DFT results

An Al(Ni)× center (next to 3 Al, 4 Hf and 4 Ni) in Hf2Ni3CuAl2 (P3m1) (32-atom cell, from the pure elements) was studied in WC (remark: doubtful: it includes the strain energy of another functional's geometry), where its formation energy equals 0.66 eV.